With r2SCAN meta-GGA, we obtain for a neutral Bi vacancy in Zr6GaBi2 [P-62m] (27-atom cell, from the pure elements) a formation energy E_f of 4.05 eV. With GGA-PBEsol, we obtain for the Cd_Zn⁰ defect in CdHg₂ZnTe₄ [P4̄m2, tetragonal] (relative to the pure elements, supercell of 32 atoms) a formation energy E_f of 0.00 eV. Calculations on the v_Li⁰ defect in NaLi₂LaBi₂ [C2/m, monoclinic] (relative to the pure elements, supercell of 24 atoms) with r2SCAN meta-GGA yield a formation energy E_f of 1.41 eV. With SevenNet-0 (machine-learned potential), we obtain for the Pd_Si⁰ defect in SrMgPdSi₂ [I4̄m2, tetragonal] (relative to the pure elements, supercell of 25 atoms) a formation energy E_f of -0.43 eV. Calculations on the v_Cs⁰ defect in CsGaSe₂ [C2, monoclinic] (relative to the pure elements, supercell of 32 atoms) with r2SCAN+rVV10 (remark: doubtful: it includes the strain energy of another functional's geometry) yield a formation energy E_f of 4.14 eV. Calculations on the v_Ag⁰ defect in NbAu₄Ag [P4/mmm, tetragonal] (relative to the pure elements, supercell of 24 atoms) with SCAN (remark: doubtful: it includes the strain energy of another functional's geometry) yield a formation energy E_f of 0.86 eV. Calculations on a neutral Sn vacancy in CdZnSnSe4 [I-4] (35-atom cell, from the pure elements) with AM05 (remark: doubtful: it includes the strain energy of another functional's geometry) yield a formation energy E_f of 3.65 eV. Calculations on the v_O⁰ defect in AcOBr [P4/nmm, tetragonal] (relative to the pure elements, supercell of 24 atoms) with MACE-MPA-0+D3(BJ) (machine-learned potential) yield a formation energy E_f of 6.93 eV. Calculations on a neutral Ca-on-La antisite in CaLa4Se5 [I4/m] (30-atom cell, from the pure elements) with r2SCAN meta-GGA yield a formation energy E_f of 0.03 eV. With PET-OMat-S (machine-learned potential), we obtain for the v_Sb⁰ defect in Pd₇InSb₂ [I4/mmm, tetragonal] (relative to the pure elements, supercell of 30 atoms) a formation energy E_f of 2.70 eV. With GGA-PBEsol, we obtain for the v_O⁰ defect (site 1 of 3) in La₂MnNiO₆ [P2₁/c, monoclinic] (relative to the pure elements, supercell of 40 atoms) a formation energy E_f of 3.71 eV. Calculations on a neutral Li interstitial in NaSrAs [F-43m] (24-atom cell, from the pure elements) with AM05 (remark: doubtful: it includes the strain energy of another functional's geometry) yield a formation energy E_f of 0.76 eV. Calculations on the v_In⁰ defect in LaAu₃In₄ [P4/mmm, tetragonal] (relative to the pure elements, supercell of 32 atoms) with r2SCAN meta-GGA yield a formation energy E_f of 1.35 eV. Calculations on the v_La⁰ defect in La₂AgBi [P4/mmm, tetragonal] (relative to the pure elements, supercell of 32 atoms) with DFT-LDA (remark: doubtful: it includes the strain energy of another functional's geometry) yield a formation energy E_f of 1.93 eV. Calculations on the v_Pt⁰ defect (site 2 of 3) in Y₂Pt₄CuGe₃ [P4̄m2, tetragonal] (relative to the pure elements, supercell of 30 atoms) with r2SCAN+SOC (remark: doubtful: it includes the strain energy of another functional's geometry) yield a formation energy E_f of 1.08 eV. With MACE-MPA-0+D3(BJ) (machine-learned potential), we obtain for the v_N⁰ defect (site 4 of 4) in YSc₄AlN₆ [P2/m, monoclinic] (relative to the pure elements, supercell of 24 atoms) a formation energy E_f of 3.98 eV.